Computed values

* hexagonal perovskite Ta4Ba5O15, substitutional Cd impurity at the Ta site (3-fold site), 1 in 4: r2SCAN+rVV10 total magnetization of the cell 3 μ_B, maximum local spin moment 0.947 μ_B
* SrGa2B2O7 (R32), Ge substituting for B, 1 in 8: PBEsol total magnetization of the cell 1 μ_B, maximum local spin moment 0.153 μ_B
* zinc-blende BeSe (F-43m), Bi substituting for Se, 1 in 27: mBJ total magnetization of the cell 1 μ_B, maximum local spin moment 0.459 μ_B
* WSnS4 (Cm), Fe substituting for W, 1 in 6: HSEsol total magnetization of the cell 0.418 μ_B, maximum local spin moment 2.680 μ_B
* Ac2GeI2 (R-3m), substitutional As impurity at the Ge site, 1 in 7: HLE16 (remark: doubtful: the moment doesn't fit the electron count, so bands are partly filled on this k-mesh) total magnetization of the cell 0.502 μ_B, maximum local spin moment 0.039 μ_B
* CdCN2 (R-3m), substitutional Ni impurity at the Cd site, 1 in 8: vdW-DF-cx total magnetization of the cell 2 μ_B, maximum local spin moment 1.447 μ_B
* orthorhombic CuGeO3 (Pmma), Cl substituting for O (3-fold site), 1 in 24: optB88-vdW (remark: not the ground state; doubtful: the moment doesn't fit the electron count, so bands are partly filled on this k-mesh) total magnetization of the cell 4.275 μ_B, maximum local spin moment 0.578 μ_B
* Ba3NiO4 (R-3c), As substituting for O (next to 1 Ni), 1 in 16: r2SCAN total magnetization of the cell 7 μ_B, maximum local spin moment 1.411 μ_B
* Ag3NO3Se (R3c), substitutional Br impurity at the Se site, 1 in 4: SCAN+rVV10 total magnetization of the cell 1 μ_B, maximum local spin moment 0.193 μ_B
* magnesium vanadium oxide Mg5VO6 (C2/m), neutral Mg monovacancy (site 3 of 3), 36-atom cell: r2SCAN+D3(BJ) total magnetization of the cell 7 μ_B, maximum local spin moment 1.968 μ_B
* yttrium vanadium oxide Y2VO5 (C2/c), substitutional Fe impurity at the vanadium site, 1 in 4: PBEsol total magnetization of the cell 6.926 μ_B, maximum local spin moment 3.560 μ_B
* niobium vanadium oxide NbVO5 (Pnma), substitutional Ga impurity at the vanadium site, 1 in 4: PBEsol (remark: doubtful: the cell isn't fully relaxed) total magnetization of the cell 1.559 μ_B, maximum local spin moment 0.230 μ_B
* GeSiO4 (Cmmm), substitutional P impurity at the O site (next to 2 Ge and 1 Si), 1 in 32: PBEsol total magnetization of the cell 1 μ_B, maximum local spin moment 0.398 μ_B
* GaIn5As2Sb4 (Cm), substitutional Ti impurity at the In site (site 2 of 5), 1 in 15: r2SCAN total magnetization of the cell 1 μ_B, maximum local spin moment 0.919 μ_B
* SrB2MnO6 (R-3), neutral B-on-Mn antisite, 40-atom cell: PBEsol total magnetization of the cell 8 μ_B, maximum local spin moment 2.407 μ_B
* Rh2O3(II), substitutional P impurity at the O site (site 1 of 2), 1 in 24: r2SCAN0 total magnetization of the cell 1 μ_B, maximum local spin moment 0.171 μ_B